We ran r2SCAN+rVV10 on the (100) surface plane of tetragonal calcium cadmium telluride (CaCdTe2) in #122 and found that its ionization energy is 5.77 eV. When Cu2Al2Te3S in C2 is calculated with HSE, the bulk modulus calculated with the HSE06 hybrid functional is 58 GPa, the shear modulus (HSE06) is 28 GPa and the elastic modulus E at the HSE06 level is 72 GPa. We ran r²SCAN on tetragonal Ba2TeF2 in #139 and found that its formation energy is -3.37 eV/atom. When trigonal strontium orthogermanate in #164 is calculated with r²SCAN, the bulk elastic modulus is 72 GPa. We ran r²SCAN on Bi4Ta2O11 in P-1 and found that its magnetic moment per atom is 0.00 μB/atom. When the (010) surface plane of monoclinic barium zirconium fluoride (BaZr2F10) in #15 is calculated with r²SCAN, the surface formation energy is 0.36 J/m². When cubic cesium chromium nitride (CsCrN2) in #227 is calculated with r²SCAN, the formation energy is -0.57 eV/atom. We ran r²SCAN on orthorhombic titanium vanadium phosphide (TiVP) in #62 and found that its density is 5.34 g cm⁻³, its formation energy ΔE_cp relative to the most competing phases is -149 meV per atom, its E_coh per atom is 5.43 eV/atom and its density of states at the Fermi level is 0.43 per eV per atom. We ran r²SCAN on monoclinic Y6As5Te in #12 and found that its average volume per atom is 25.4 A^3/atom. We ran r2SCAN+rVV10 on the (102) surface plane of tetragonal ordered AlSb0.5P0.5 in #122 and found that its surface formation energy is 0.91 J/m². We ran r2SCAN+rVV10 on tetragonal potassium sodium tin selenide (K3NaSn3Se8) in #125 and found that its average volume per atom is 30.0 A^3/atom. When wurtzite-stannite Cu2MgSiSe4 is calculated with r2SCAN+rVV10, the formation energy is -0.63 eV/atom.